Computed values

Q: What does r²SCAN give for Ag on Al's site in YAG (Y3Al5O12) (Ia-3d) (on the 16a site with 6 O neighbours at a mean 1.92 Å)?
A: The distance from the Ag atom to its nearest neighbour, O (charge +2) is 2.00 Å, the displacement of the Ag atom from the lattice site (charge +2) is 0.00 Å, the distance from the Ag atom to its nearest neighbour, O (charge -2) is 2.31 Å and the displacement of the Ag atom from the lattice site (charge -2) is 0.02 Å.

Task: estimate the DD-RSH-CAM result for the point defect Ag_Ge in rutile GeO2 (P4_2/mnm) (remark: this charge state isn't settled).
Answer: distance from the Ag atom to its nearest neighbour, O (charge +1) 1.94 Å, displacement of the Ag atom from the lattice site (charge +1) 0.00 Å, distance from the Ag atom to its nearest neighbour, O (charge 0) 1.94 Å, displacement of the Ag atom from the lattice site (charge 0) 0.00 Å, distance from the Ag atom to its nearest neighbour, O (charge -1) 2.04 Å and displacement of the Ag atom from the lattice site (charge -1) 0.00 Å

Task: estimate the r²SCAN result for the point defect Ag_Si in zircon (ZrSiO4) (remark: this charge state isn't settled).
Answer: distance from the Ag atom to its nearest neighbour, O (charge -1) 1.88 Å, displacement of the Ag atom from the lattice site (charge -1) 0.62 Å, distance from the Ag atom to its nearest neighbour, O (charge -2) 1.94 Å, displacement of the Ag atom from the lattice site (charge -2) 0.68 Å, distance from the Ag atom to its nearest neighbour, O (charge -3) 1.99 Å and displacement of the Ag atom from the lattice site (charge -3) 0.87 Å